MACE-MPA-0 (machine-learned potential) run on YCuNiGe2 (space group I-4m2) finished: elastic constant C44 = 55.04 GPa, Poisson's ratio (Voigt–Reuss–Hill average) = 0.305, longitudinal wave velocity of the polycrystalline aggregate = 4.919 km s⁻¹, transverse wave speed cT in a polycrystalline solid = 2.606 km s⁻¹, θD^el = 339.6 K